Computed values

According to r2SCAN, a Ga atom (bonded to 4 O; 3.63 Å from the defect) at interstitial H (charge +1; as a hydroxyl; nearest metals Zn at 2.5 Å, In at 2.6 Å, Ga at 3.0 Å, In at 3.0 Å and In at 3.2 Å) in InGaZnO4 in the amorphous state (remark: such values missed their lab check; a learned potential made the glass; includes a lasting rearrangement of the glass) has a quadrupole coupling C_Q of ⁷¹Ga of -20.7 MHz and a field-gradient asymmetry η of 0.75.